{"compound": "gas-phase oxidative addition Pt(CH3)2(cod) + HCl → PtH(CH3)2(cod)Cl", "system": "cod: 1,5-cyclooctadiene", "method": "ωB97X-D3(BJ)", "activation entropy at 298 K and 1 bar (from separated reactants, singlet path) [J/(mol K)]": -133.1, "zero-point contribution to the activation enthalpy (from separated reactants, singlet path) [kJ/mol]": 1.2}
{"compound": "A-La2O3", "system": "point defect V_La, charge 0, spin 1/2, about C1 symmetry, nucleus: La with 7 O at 2.27 to 2.86 Å, 3.35 Å from the atom with the most spin", "method": "r2SCAN on HSE06 geometries", "remark": "a lower, rearranged state exists; the state is in doubt; the isotropic part lacks core polarization", "isotropic ¹³⁹La hyperfine coupling a [MHz]": 15.3, "axial ¹³⁹La hyperfine coupling b (A∥ = a + 2b) [MHz]": 12.8}
{"compound": "Ta(NH3)I* → Ta(NH3)* + I* on the N-terminated ε-TaN(10-11) surface", "method": "RPBE//rev-vdW-DF2", "remark": "this method puts whole depositions too far uphill", "reaction energy (each species adsorbed separately) [eV]": 0.07}
{"compound": "gas-phase reaction GeH3Cl → GeH2 + HCl", "method": "PBE0-D3(BJ)", "magnitude of the transition state's imaginary frequency [cm-1]": 804, "Ge-H distance in the transition state (breaking bond) [Å]": 1.703, "Ge-Cl distance in the transition state (breaking bond) [Å]": 2.562, "Cl-H distance in the transition state (forming bond) [Å]": 1.540}
{"compound": "MgCl2(10-14) surface", "system": "reaction MgBr* + Cl* → Mg vacancy + MgClBr(g) at a top Mg atom (originally bonded to 5 Cl), 1.56 nm² cell", "method": "RPBE//r2SCAN+rVV10", "remark": "not checked against measurements", "desorption energy of the etch product [eV]": 1.84}
{"compound": "gas-phase reaction VCp2 + HF → VCpF + CpH", "method": "CCSD(T)//PBE0-D3(BJ)", "remark": "not checked against measurements; the saddle lies below the separated products; the barrier from the reactants' complex may be much higher", "activation enthalpy at 298 K (one step, from separated reactants) [kJ/mol]": 80.3}
{"compound": "aqueous conversion of [Sn(C2H3O2)(OH)3(H2O)2] (distorted octahedral, singlet, ligand bound by 1 carboxyl O) to [Sn(C2H4O2)(OH)4] (trigonal bipyramidal, singlet, ligand bound by 1 carboxyl O, protonated at carboxyl O)", "system": "balanced by liquid water; ligand, in any protonation state: acetate", "method": "PBE0-D3(BJ)/SMD//B3LYP-D4 with no outer waters", "remark": "not checked against measurements", "standard Gibbs energy change at 25 °C [kJ/mol]": 9.0}
{"compound": "an adlayer of tmm on Ru(0001)", "system": "1.02 nm² cell, tmm: trimethylenemethane", "method": "rev-vdW-DF2", "remark": "a forced packing, past saturation; lies above a mixture of thinner and denser layers in rev-vdW-DF2", "mean formation energy per adsorbate (4.9 per nm², against CH4(g) and H2(g)) [eV]": 3.75}
{"compound": "polar orthorhombic (Pca21) Hf0.5Zr0.5O2 with La on 12.5% of the cation sites and F on 6.25% of the anion sites", "system": "stress-free, one quasi-random Hf14Zr14La4O60F4 cell, lowest unconstrained path found for polarization reversal in 32 formula units", "method": "PBEsol", "remark": "not checked against measurements", "switching barrier [meV per formula unit]": 36.8}
{"compound": "dissociation of an isolated MnO3Cl molecule into MnO2Cl and O⁻ upon capture of a free electron", "method": "CCSD(T)//ωB97X-D3(BJ)", "remark": "not checked against measurements; some of this molecule's thresholds have a large triples correction; a ground state's spin is unsure; spin-contaminated", "thermochemical threshold energy at 0 K [eV]": 2.35}
{"compound": "an isolated pair of neutral V and Sb atoms", "system": "lowest electronic state found, relative to the separate atoms", "method": "scalar-relativistic LDA", "remark": "not checked against measurements", "interaction energy (0.25 Å apart) [eV]": 11811.5, "interaction energy (0.3 Å apart) [eV]": 7594.9, "interaction energy (0.35 Å apart) [eV]": 5117.7, "interaction energy (0.4 Å apart) [eV]": 3583.3, "interaction energy (0.45 Å apart) [eV]": 2597.0, "interaction energy (0.5 Å apart) [eV]": 1922.9}
{"compound": "monoclinic ZrO2", "space_group": "P21/c", "system": "S on O's site, on the O site with 3 Zr neighbours at a mean 2.09 Å, net spin 1 μB at charge +3 and 0 μB at charge +2, in a metastable form at charge +2", "method": "r2SCAN", "remark": "it has rearranged away from the named sites; one charge is never the lowest (negative U); such values missed their lab check", "emission width at 0 K (electron capture at charge +3) [eV]": 0.53}
{"compound": "gas-phase reaction SiH2Cl2 + HF → SiH2FCl + HCl", "method": "PBE0-D3(BJ)", "remark": "not checked against measurements; the barrier from the reactants' complex may be much higher", "activation enthalpy at 298 K (one step, from separated reactants) [kJ/mol]": 95.9, "activation entropy at 298 K and 1 bar (one step, from separated reactants) [J/(mol K)]": -133}
{"compound": "GaN", "space_group": "P63mc", "system": "Ni on Ga's site at the threading mixed (a+c) dislocation, Burgers vector 1/3⟨11-23⟩, line along [0001], glide plane (1-100), lowest core structure found, one defect per 10.4 Å of line", "method": "r2SCAN", "distance from Ni to its nearest atom (in the bulk, charge 0) [Å]": 1.94, "Löwdin charge of Ni (in the bulk, charge 0) [e]": 1.37, "Hirshfeld moment of Ni (in the bulk, charge 0) [μB]": 1.85, "relaxation volume (in the bulk, charge 0) [Å³]": -0.6}
{"compound": "the first transition state in the aqueous cleavage of the Si-O bond of Si(NH2)3-OSiH3 (a cluster model of silicon oxynitride) by OH⁻", "system": "3 further explicit waters, etchant at 1 mol/L, associative path; at this point: Si-O forms and H transfer", "method": "B3LYP-D4/C-PCM", "Si-O distance (bond to the leaving group) [Å]": 1.695, "magnitude of the imaginary frequency [cm-1]": 138, "Si-O distance (forming bond) [Å]": 2.348, "angle between the forming bond and the bond to the leaving group [degrees]": 179}
{"compound": "rutile SnO2", "space_group": "P42/mnm", "system": "S on O's site", "method": "r2SCAN with HSE06 band edges", "remark": "an unsure finite-size correction; the host's gap may be too narrow", "transition level above valence band (+6/+4) [eV]": 0.94, "transition level below conduction band (+6/+4) [eV]": 1.91, "transition level above valence band (+4/0) [eV]": 1.27, "transition level below conduction band (+4/0) [eV]": 1.58}
{"compound": "gas-phase reaction MoCl3(OH)2 → MoCl3(OH) + OH", "method": "ωB97M-V//PBE0-D3(BJ)", "remark": "not checked against measurements", "bond dissociation enthalpy at 298 K [kJ/mol]": 268.5, "Gibbs energy of reaction at 298 K and 1 bar [kJ/mol]": 219, "Gibbs energy of reaction at 500 K and 1 bar [kJ/mol]": 185, "Gibbs energy of reaction at 700 K and 1 bar [kJ/mol]": 153}
{"compound": "breaking of the silicon-silicon bond in Si(SiH3)F2-SiH3 (a molecular model of silicon) by H3PO4 under aqueous conditions", "system": "3 further explicit waters, etchant at 1 mol/L, associative path", "method": "r2SCAN-D4/SMD//B3LYP-D4", "remark": "this method missed its lab check", "Gibbs energy of the reactant complex relative to the separated reactants (25 °C) [kJ/mol]": 21.2, "Gibbs energy of the intermediate relative to the separated reactants (adduct, 25 °C) [kJ/mol]": 27.8, "Gibbs energy of the second transition state relative to the separated reactants (Si-Si breaks and 2 H transfers, 25 °C) [kJ/mol]": 84.1, "Gibbs energy of the product complex relative to the separated reactants (25 °C) [kJ/mol]": -87.5}
{"compound": "NEt3 adsorbed on TiN(111), with a full layer of O in the places of the next N, and H on one O in three", "system": "coverage 1.08 per nm², intact", "method": "r2SCAN+rVV10", "remark": "an idealized termination; at best metastable, as a reacted form is lower in r2SCAN+rVV10", "net Bader charge on the adsorbate [e]": 0.03, "work function change on adsorption [eV]": 0.13}
{"compound": "gaseous V(NtBu)(OEt)3", "method": "PBE0-D3(BJ)", "V-N distance (centre to ligand) [Å]": 1.614, "V-O distance (centre to ligand) [Å]": 1.767, "intrinsic atomic orbital charge on the central V [e]": 1.38, "Bader charge on the central V [e]": 2.19}
{"compound": "one In atom on free-standing monolayer 1H-MoS2 with O in place of one S of the upper face", "system": "where it lands from below", "method": "r2SCAN+rVV10", "remark": "the spin state depends on the k-mesh", "Hirshfeld moment of In [μB]": 0.01, "net spin moment [μB]": 1}
{"compound": "SiO2 glass of ordinary density modelled by the bond-switching method", "system": "one NH3 molecule, at one cell's lowest site, centred 2.31 Å from the nearest atom of the undisturbed glass, closest contact N to Si 2.05 Å", "method": "PBE0-D3(BJ) on r2SCAN+rVV10 geometries", "remark": "not checked against measurements; the glass is a bond-switching model", "solution energy (from the free gas, negative if bound) [eV]": -0.59}
{"compound": "second transition state in the aqueous cleavage of the Si-Ge bond of SiH2(GeH3)-GeH3 (a cluster model of SiGe) by HF with acetic acid", "system": "3 further explicit waters, etchant at 1 mol/L, its parts already together, associative path; at this point: Si-Ge breaks", "method": "B3LYP-D4/C-PCM", "Si-Ge distance (bond to the leaving group) [Å]": 3.614, "magnitude of the imaginary frequency [cm-1]": 98}
{"compound": "OH⁻-induced rupture of the Si–C bond of Si(OH)3-CH2SiH3 (a molecular model of SiC or SiCO) in aqueous media", "system": "no further explicit waters, etchant at 1 mol/L, associative path", "method": "DLPNO-CCSD(T)/CBS//B3LYP-D4 plus ωB97M-V/SMD solvation", "remark": "this method missed its lab check; the change with temperature is unreliable; with so few waters the separated reactants lie too high, so the etchant seems too reactive", "log10 of the Eyring rate per bond in s⁻¹ (80 °C, 1 mol/L of etchant)": 0.1}